Computed values

[DFT (PBEsol)] CsSnH in Ama2, +2.25% shear strain between [010] and [100]: frequency of the lowest Γ-point optical mode (negative values denote imaginary frequencies) = 39.71 cm⁻¹
[r2SCAN+rVV10+SOC] ordered PbSnSe0.5S0.5Te in Pm (remark: doubtful: the cells may differ in a second way, such as a distortion that only some of them made, so their differences needn't come from the stated change): calculated band-gap energy = 0.00 eV